First-principles data

1. InMn₂Rh₃ [P4/mmm, tetragonal]: DFT (PBEsol) DOS within ~0.2 eV of EF 0.619 states/eV per atom, spin polarization near the Fermi level 76.31 %, maximum local spin moment 3.421 μB, MAE per atom (> 0 for easy axis) 0.086 meV atom⁻¹, magnetocrystalline anisotropy energy per unit volume (positive values favor an easy axis) 0.964 MJ/m³, orbital part of the moment on the most strongly magnetic element 0.028 μB